Simulation summary

Crystal  Symmetry  Case  Functional  Remark  ΔE_sub [eV]
rhombohedral Ba2PCl  R-3m  Se-on-Cl substitution, 1 in 7  PET-OMat-S (machine-learned potential)  -  1.23
hexagonal ordered Ge0.5Si0.5C  P-6m2  Ga-on-Ge substitution, 1 in 9  rev-vdW-DF2  -  1.02
rhombohedral SnCSi6  R3m  Sb-on-Sn substitution, 1 in 4  PBEsol  -  0.19
rhombohedral ordered Mg0.6Zn0.4O  R-3m  P-on-O substitution (site 3 of 3), 1 in 20  PBEsol  -  7.10
orthorhombic intermetallic RuCu3Al8  C222  Li-on-Cu substitution (site 2 of 3), 1 in 9  LDA  -  0.42
cubic Ru  Fm-3m  substitutional Au impurity, 1 in 27  r2SCAN  -  0.59
M'-YTaO4  P2/c  Hf substituting for Y, 1 in 4  PET-OMat-S (machine-learned potential)  doubtful: it relaxed to a cell whose proportions differ from the given one's by over 8%  1.55
trigonal ordered GaAs0.5Sb0.5  P3m1  Si-on-Sb substitution, 1 in 9  optB86b-vdW  doubtful: it includes the strain energy of another functional's geometry  0.45
cubic intermetallic Li2PdAl  F-43m  Hg-on-Al substitution, 1 in 8  PBE  doubtful  0.34
trigonal NbSnS4 (niobium tin sulfide)  P3m1  Fe-on-Nb substitution, 1 in 4  PBE  doubtful: it includes the strain energy of another functional's geometry  2.34
rhombohedral Nb2CN  R-3m  Sb-on-Nb substitution, 1 in 14  r2SCAN  -  6.06
Hf4WC5  R-3m  Zr substituting for Hf (site 1 of 2), 1 in 12  r2SCAN  doubtful: it includes the strain energy of another functional's geometry  0.08